With optB88-vdW, we obtain for trigonal SnGe5Se5Te (No. 156) a volume of 25.3 A^3/atom.